amorphous In-Ga-Zn-O (In:Ga:Zn = 1:1:2), Ga atom (neighbours O at 1.83, 1.85, 1.85 and 1.90 Å; nearest metal Ga at 3.02 Å), defect-free, quenched sample 5 / r2SCAN ΔSCF (remark: not checked against measurements; a learned potential made the glass) / ΔBE(Ga 2p) relative to the Ga mean in the defect-free film 0.20 eV
0.25 ML O(hcp)/Ru(0001)-(2×2), N atom (bonded to 2 C and Al; one of 3 alike) of intact adsorbed Al(NMe2)3, coverage 0.99 per nm² / PBEsol ΔSCF on r2SCAN+rVV10 geometries (remark: not checked against measurements) / core-level N 1s binding-energy shift (relative to N bonded to 2 C and Al in gaseous Al(NMe2)3, after adding the adsorbate-free surface's work function) -0.48 eV
titanium nitride TiN (Fm-3m), free-standing 0.64 nm thick (100) film, 3 atomic layers, with 5.6 N atoms/nm² adsorbed in an ordered layer on the top face / r²SCAN (remark: the adsorbed layer is unstable against desorbing as molecules) / separation of atomic planes 1 and 2 from the top after relaxation 2.124 Å / separation of atomic planes 2 and 3 from the top after relaxation 2.089 Å
layered hexagonal (held flat) AlN with Mg on 16.7% of the cation sites and Ta on 8.33% of the cation sites, clamped to the wurtzite phase's (0001) plane at 0% biaxial strain, one quasi-random Al36Mg8Ta4N48 cell / r²SCAN (remark: not checked against measurements) / a lattice parameter 3.184 Å / c-axis lattice parameter 4.444 Å